Computed values

Compound & Space group & System & Method & Remark & Effective mass of electrons [m₀] & measured \\
\hline
CdPtCl$_6$ & R$\bar{3}$ & - & PBE & - & 1.23 & - \\
Sr2TiPbO6 & P4/mmm & - & PBE & doubtful: the gap is so narrow that the bands may be inverted & 0.19 & - \\
GaAlBN3 & Cm & at 8 GPa & rev-vdW-DF2 & - & 0.59 & - \\
ordered PbHf$_{0.5}$Ti$_{0.5}$O$_3$ & P4mm & - & PBE & doubtful & 1.03 & - \\
ordered SrHf$_{0.5}$Ti$_{0.5}$O$_3$ & C2/m & - & vdW-DF-C09 & - & 0.70 & - \\
Ba$_2$SrTi$_3$O$_9$ & Amm2 & - & r2SCAN & - & 0.82 & - \\
RbLaAu4O8 & I-4 & -3.6% biaxial strain in the (001) plane & PBEsol & doubtful: the k-points may have missed a band edge, or a crossing of bands & 1.21 & - \\
Al$_5$InN$_6$ & P31m & - & RPBE & - & 0.28 & - \\
NaNbN$_2$ & R$\bar{3}$m & +2% (0001) biaxial strain & PBEsol & - & 0.68 & - \\
YSc$_2$InN$_4$ & I4/mmm & - & PBE & - & 0.33 & - \\
ordered In$_{0.5}$Ga$_{0.5}$N & P3m1 & under +2.4% shear between [0001] and [1$\bar{1}$00] & PW91 & - & 0.06 & - \\
Cd$_3$Sn$_3$SSe$_5$ & P3m1 & - & revPBE & - & 0.82 & - \\
SrCd$_2$F$_6$ & P$\bar{3}$m1 & - & revPBE+D3(BJ) & - & 0.53 & - \\
Nb$_2$O$_5$ (niobia) & P2/m & -3% strain along the [010] axis, no transverse cell relaxation & PBE & - & 0.66 & Nb2O5 (α): electron mass 4 m_e (oxygen-deficient, n-type, Seebeck effect) \\
YAlN2 & P4/mmm & - & PBE & - & 0.10 & - \\
ZrI$_4$ (zirconium tetraiodide) & P$\bar{4}$3m & +2% (001) biaxial strain & LDA & - & 1.73 & - \\
Na$_2$Mg$_2$CS & P4mm & +0.75% (001) biaxial strain & PBEsol & - & 0.17 & - \\
ordered ScIn$_{0.5}$Ga$_{0.5}$O$_3$ & R3 & - & SCAN & - & 0.42 & - \\
GaIn$_2$BN$_4$ & Pm & - & PBE & - & 0.10 & - \\
CeOS & F-43m & - & PBEsol & doubtful & 3.57 & - \\
HfZrGeSiO8 & I-4 & - & LDA & - & 1.54 & - \\
GaSc$_5$N$_6$ & Amm2 & -1.5% (001) biaxial strain & PBEsol & - & 0.46 & - \\
ordered SrZr$_{0.5}$Ti$_{0.5}$O$_3$ & Amm2 & - & r²SCAN+rVV10 & - & 0.74 & - \\
Pb$_2$SrZr$_3$O$_9$ & P4/mmm & - & LAK & - & 0.61 & - \\
HfPtS$_4$ & P2/m & - & rev-vdW-DF2 & - & 0.42 & - \\
Sr$_3$HfTi$_2$O$_9$ & P4/mmm & at 16 GPa & r2SCAN & - & 0.63 & - \\
Cs$_4$Au$_6$S$_5$ & P31m & +4.5% (0001) biaxial strain & PBEsol+D3(BJ) & doubtful: it relaxed to a cell whose proportions differ from the given one's by over 8% & 0.83 & - \\
ordered In$_{0.25}$Ga$_{0.75}$Se$_{0.75}$S$_{0.25}$ & P3m1 & (0001) in-plane biaxial strain of +2%, no out-of-plane cell relaxation & r²SCAN+D3(BJ) & - & 0.17 & - \\
Pb$_2$ZrSnO$_6$ & P4/mmm & - & PBE & - & 0.30 & - \\
CsCuF$_2$ & R$\bar{3}$m & - & r²SCAN+D3(BJ) & - & 0.52 & - \\
ordered Ga$_{0.5}$Al$_{0.5}$As & P3m1 & -1.5% (0001) biaxial strain & PBEsol & - & 0.07 & - \\
HfGeO$_4$ (hafnium germanate) & P$\bar{4}$2$_1$m & - & PBEsol & - & 0.38 & - \\